Calculations on an O vacancy with added SH near the interface of amorphous HfO2 on amorphous In2O3 (0.6 Å into the amorphous In2O3 from interface 1) with DFT-r2SCAN (remark: one site in one model; a metastable level in HSE06; the glass itself may hold the carrier; the passivant doesn't stay bonded at the defect; the same calculation in HSE06 missed its lab check) yield a +2/+1 trap level above the valence band edge of amorphous In₂O₃ of 0.25 eV.